DFT results

compound  symmetry  functional  result
CaAgSn2  I4/mmm  r²SCAN  bulk modulus K 53 GPa
Cu4ScY2Ge2Si2  Immm  r²SCAN  CIE 1976 lightness 74; CIE 1976 a* coordinate 3; CIE 1976 b* coordinate 0.00; metric chroma C*ab 3
Cs5BiMo4O16  C2/c  r²SCAN  energy separation between the two highest valence bands 0.00 eV
CrMg3H7  Cmcm  r²SCAN  ΔHf -0.18 eV/atom
TaCrSr4O8  Cmmm  r2SCAN+U  me* along a 0.98 mₑ; electron effective mass along c 1.0 mₑ; effective electron mass in the b direction 34 mₑ
Sn5O2(PO4)2  P-1  HSE  computed band-gap energy 3.54 eV
CaTiP2O8  C2/c  r²SCAN  magnitude of CQ(Ti) 37.4 MHz; maximum titanium nuclear quadrupole resonance (NQR) frequency 8.01 MHz; principal EFG component Vzz at the P site -3.00 ×10²¹ V/m²; EFG asymmetry parameter η at the P site 0.31
CuPt2Cr  I4/mmm  r²SCAN  magnitude of the spin contribution to the chromium magnetic moment in the presence of SOC 2.96 μB
Zn5Co6Hf  Cmmm  r²SCAN  ΔHf 0.00 eV/atom
Sr2FeIrO6  P21/c  r2SCAN+U  N_4d(EF) of Sr in states/(eV·Sr atom) 0.033; N_3d(EF) of Fe in states/(eV·Fe atom) 0.18; N_5d(EF) of Ir in states/(eV·Ir atom) 1.16; N_2p(EF) of O in states/(eV·O atom) 0.14
AgMg3Ba  P21/m  r²SCAN  average QTAIM atomic volume of Ba 30.3 Å³; average QTAIM atomic volume of Mg 21.8 Å³; average QTAIM atomic volume of Ag 42.8 Å³
NiLa3N  Pnma  r²SCAN  N_5d(EF) of La in states/(eV·La atom) 0.85; N_4f(EF) of La in states/(eV·La atom) 0.066; N_3d(EF) of Ni in states/(eV·Ni atom) 0.34; N_2p(EF) of N in states/(eV·N atom) 0.072
Ni2AsTe  P-6m2  r²SCAN  volume per atom 16.2 Å³/atom
Ag2Cu2La  I4/mmm  r²SCAN  principal EFG component Vzz at the Cu site -5.50 ×10²¹ V/m²; EFG asymmetry parameter η at the Cu site 0.00; magnitude of CQ(Cu) 29.3 MHz; maximum copper nuclear quadrupole resonance (NQR) frequency 14.6 MHz; principal EFG component Vzz at the Ag site 0.85 ×10²¹ V/m²; EFG asymmetry parameter η at the Ag site 0.00
C17H13NOS2  P-1  r2SCAN + spin-orbit coupling  VB spin splitting 0.00 meV; valence-band spin-splitting constant 0.00 eV Å; spin-splitting energy ΔE (CB) 0.00 meV; conduction band spin splitting parameter αc 0.00 eV Å
Al2Au3Sc  P63/mmc  r²SCAN  spectral width of the hyperbolic regime 0.12 eV; average interband dielectric loss factor ε″ over the 800–2500 nm band 42
SnIn2FeO6  P1  r2SCAN+U  largest sphere-integrated spin magnetisation 3.42 μB
Hg3Cs4F10  I4/mmm  r²SCAN  hole effective mass mh* in the (001) plane 1.0 mₑ
Ir7Rh3  C2/m  r²SCAN  DOS(EF) (with SOC) 0.98 per eV per atom; E_coh (SOC) 6.08 eV/atom
Cu3Ir2  R-3m  r²SCAN  volume per atom 12.9 Å³/atom
NaLaZr2O6  Imm2  r²SCAN  energy separation between the two highest valence bands 0.01 eV
ZnNiCoFe  F-43m  r²SCAN  real permittivity ε′ at 633 nm 0.16; Im(ε) at 633 nm 21
Sn3Sb2As  I4/mmm  r2SCAN+rVV10  maximum ρλ over the transport axes 11.8 ×10⁻¹⁶ Ω m²
Ir2Y6O  P21/c  r²SCAN  elastic stiffness constant C11 122 GPa; elastic stiffness constant C12 60.2 GPa; elastic stiffness constant C13 61.6 GPa; elastic stiffness constant C22 112 GPa; elastic stiffness constant C23 63.4 GPa; elastic stiffness constant C33 93.1 GPa